{"compound": "BaKSb", "space_group": "F-43m", "system": "(110) surface plane, d_slab = 11.5 Å", "method": "HISS", "theoretical smallest direct gap [eV]": 1.557}
{"compound": "MnN (manganese mononitride)", "space_group": "I4/mmm", "system": "As incorporated on the Mn sublattice (As(Mn)), substituted fraction x = 1/16", "method": "MS-B86bl", "remark": "doubtful: it includes the strain energy of another functional's geometry", "substitution energy [eV]": 3.57}